First-principles data

Compound; Method; Remark; Harmonic-oscillator adsorption free energy at 10 Pa, 200 °C [eV]; Harmonic-oscillator adsorption free energy at 10 Pa, 300 °C [eV]; Harmonic-oscillator adsorption free energy at 10 Pa, 400 °C [eV]
Si-terminated PtSi(011) slab (axes b < a < c) carrying adsorbed SiF₂; optB88-vdW//rev-vdW-DF2; the same calculation in rev-vdW-DF2 missed its lab check on binding energies; -0.59; -0.33; -0.08
O2 adsorbed on Cu(111); optB88-vdW//rev-vdW-DF2; the same calculation in rev-vdW-DF2 missed its lab check on binding energies; 0.13; 0.38; 0.62
AlCl₂F adsorbate on Al₃Ta(110), Al-terminated; RPBE//rev-vdW-DF2; the same calculation in rev-vdW-DF2 missed its lab check on binding energies; -0.30; -0.03; 0.23
CH3CHO adsorbed on Co/Si-terminated CoSi2(110); r²SCAN+rVV10//rev-vdW-DF2; the same calculation in rev-vdW-DF2 missed its lab check on binding energies; -0.56; -0.28; -0.01